First-principles data

When Cs3InAs2 (Pbca) is calculated with HSE06, the theoretical minimum direct energy gap is 1.28 eV.
We ran r2SCAN+U on Cu$_{2}$Pd$_{2}$O$_{3}$ (I4$_{1}$/amd) (temperature: 300) and found that its lattice thermal conductivity along the c axis at 300 K (BTE, r2SCAN+U) is 14.24 W m-1 K-1.
When Lu$_{2}$SnS$_{5}$ (Pmmn) is calculated with r2SCAN, the magnetic moment is 0.0 Bohr magnetons per atom.
We ran r2SCAN on NaTaO$_{2}$ (0001) (P$\bar{6}$m2) (remark: may be polar) and found that its surface energy γ is 1.0 J/m².
When Zn$_{4}$SeS$_{3}$ (I$\bar{4}$2m) is calculated with ensemble Monte Carlo (on r2SCAN's valleys corrected by HSE06), the transient electron drift velocity averaged over the initial 50 nm at 100 kV/cm is 2.36 10⁷ cm/s and the v$_{drift}$ (electrons, F = 100 kV/cm) is 1.39 10⁷ cm/s.
We ran r2SCAN on β1-NiZn (110) (P4/mmm) (no spin) and found that its workfunction is 4.5 eV.
When AgMgHgAlO$_{4}$ (P2/m) is calculated with r2SCAN with independent particles and HSE06's gap, at long wavelengths, the Δn(ω→0) in the IPA is 0.103 and the independent-particle refractive index in the long-wavelength limit is 2.37.
We ran Boltzmann equation in r2SCAN on Ba$_{2}$Pb$_{3}$O$_{8}$ (C2/m) (temperature: 300) and found that its isotropic average of the lattice thermal conductivity tensor at 300 K (Boltzmann transport, r2SCAN meta-GGA) is 4.57 W m-1 K-1, its κ$_{lat}$ along the lowest-conductivity axis (T = 300 K, BTE, r²SCAN) is 3.79 W m-1 K-1, its ratio of κ$_{L}$ in the most conductive direction to that in the least conductive at 300 K (Boltzmann transport, r²SCAN) is 1.44, its mean phonon Γ/ω at 300 K (r2SCAN BTE) is 2.66 % and its Wigner coherence term as a fraction of the total lattice thermal conductivity at 300 K (r2SCAN, Boltzmann transport) is 5.24 %.
When Ba$_{2}$SrNi$_{3}$O$_{9}$ (10$\bar{1}$1) (R$\bar{3}$c) (no spin) is calculated with r2SCAN+U+rVV10 (remark: may be polar), the surface energy γ is 1.5 J/m².
When Cs2CuVTe4 (Pca21) is calculated with HSE06, the theoretical band gap E$_{g}$ is 1.5 eV.
When AgZn$_{3}$ (Pmmn) is calculated with r2SCAN, the transport spin polarization (negative if minority spins dominate) is 0.00 %, the minimum plasma frequency over all directions is 7.53 eV, the largest principal plasma frequency is 8.74 eV, the ρ$_{0λ}$ is 10.0 10⁻¹⁶ Ω m², the ρλ along the best axis is 9.3 10⁻¹⁶ Ω m² and the resistivity times electron mean free path along the axis where the product is largest is 11.2 10⁻¹⁶ Ω m².
We ran r2SCAN+rVV10 on Hf$_{4}$NbIrBi$_{2}$ (I4/mcm) and found that its mean atomic volume is 21 A^3/atom.
When MgPa$_{2}$O$_{6}$ (C2/c) is calculated with HSE06, the formation energy from the elements is -3.6 eV per atom.
When RuSbAs (100) (P2$_{1}$/c) is calculated with r2SCAN+rVV10, the surface energy γ is 1.5 J/m².
We ran PBEsol on TiMo$_{2}$Ge (Fm$\bar{3}$m) and found that its formation energy from the elements is 0.0 eV per atom.
We ran MPB, on r2SCAN with the gap of HSE06 on SnTa$_{2}$O$_{6}$ (R3m) and found that its minimum pitch between two waveguides at 532 nm is 682 nm.
We ran r2SCAN+rVV10 on OsSb2 (Pnnm) and found that its crystal density is 11.19 g/cc, its ΔE vs. competing phases is -64 meV per atom and its E$_{coh}$ is 4.79 eV per atom. Measurements on it find a density of 11.291 g/cm³ (loellingite).
When ScSbO$_{4}$ (P2/c) is calculated with DD-r2SCANH with spin-orbit coupling, the difference between the lowest direct and fundamental band gaps (E$_{dir}$ − E$_{g}$) in DD-r2SCANH is 0.04 eV.
We ran Boltzmann equation in the hybrid HSE06 on B3 magnesium sulfide (temperature: 300) and found that its mean phonon thermal conductivity at 300 K from Boltzmann transport with the HSE06 hybrid functional is 42.34 W m-1 K-1, its phonon thermal conductivity κ$_{ph}$ in the direction where it is lowest, from the Boltzmann equation with HSE06 at 300 K is 42.34 W m-1 K-1, its max-to-min anisotropy ratio of the phonon thermal conductivity at 300 K from HSE06 BTE calculations is 1.00, its mean relative phonon linewidth at 300 K (BTE, HSE06) is 0.65 % and its relative coherence contribution to the lattice thermal conductivity at 300 K (BTE, HSE06) is 0.45 %.
When Na3AgAu2Se3 (Pnma) is calculated with r2SCANh, of the electrons alone, at long wavelengths, the birefringence magnitude is 0.525 and the index of refraction is 2.255.
When beta-ruthenium tetraphosphide is calculated with r2SCAN, the crystal density is 4.79 g/cc, the ΔE vs. competing phases is -45 meV per atom and the E$_{coh}$ is 4.50 eV per atom. When RuP4 (P-1) is measured, the density is 4.84 g/cm³ (h (triclinic), 298 K, X-ray density).
We ran r2SCAN on Cu$_{3}$Sn$_{2}$Si$_{3}$P$_{6}$ (I$\bar{4}$3m) and found that its crystal density is 4.60 g/cc and its E$_{coh}$ is 3.89 eV per atom.
When Zn$_{2}$HfSnN$_{4}$ (Pc) is calculated with PBEsol, the magnetic moment is 0.0 Bohr magnetons per atom.
We ran r2SCAN on Sc4GaO (Cmcm) and found that its r2SCAN resistivity of a square wire of width 8 nm at 300 K, including any spin-orbit correction is 103.6 μΩ·cm, its r2SCAN Drude scattering time τ of electrons at 300 K, including any SOC correction is 8.9 fs, its phonon-limited resistivity at 77 K from the Ziman formula (r2SCAN, including any spin-orbit correction) is 16.55 μΩ·cm, its plasma frequency (r2SCAN, with any SOC correction) is 2.36 eV, its relative increase in electron-phonon resistivity with temperature at 300 K in r²SCAN (spin-orbit correction included, if any) is 0.368 % per K and its r2SCAN electrical resistivity anisotropy ratio (max/min, including any SOC correction) is 1.85.
When Ruddlesden–Popper La$_{2}$Ag$_{2}$Ti$_{3}$O$_{10}$ is calculated with HSE06, the theoretical band gap E$_{g}$ is 3.4 eV.
When SrHg$_{3}$B$_{4}$O$_{10}$ (P1) is calculated with r2SCAN, the modulus of rigidity (G) is 17 GPa and the Young's modulus is 46 GPa.
When Al2Si2O7 (P-1) (temperature: 300) is calculated with r2SCAN, the lattice thermal conductivity κ$_{L}$ in the c direction at 300 K from the phonon BTE with the r2SCAN functional is 25.81 W m-1 K-1.
When Ti$_{3}$Be$_{4}$Si$_{4}$ (Immm) is calculated with r2SCAN, the mean atomic volume is 12 A^3/atom.
When Ti$_{6}$SiN$_{4}$ (Cmcm) is calculated with r2SCAN, the formation energy from the elements is -1.6 eV per atom.
When Cu$_{2}$TaNbO$_{6}$ (C2/m) is calculated with Meep, on r2SCAN+U with the gap of HSE06, the 193 nm extinction ratio as a wire-grid polarizer is 54.5 dB and the WGP transmittance at 193 nm is 27 %.
When MnGeO$_{4}$ (Cmmm) is calculated with r2SCAN, the formation energy from the elements is -1.9 eV per atom.
We ran r2SCAN on In$_{5}$Nb$_{11}$O$_{30}$ (R3m) and found that its magnetic moment is 0.0 Bohr magnetons per atom.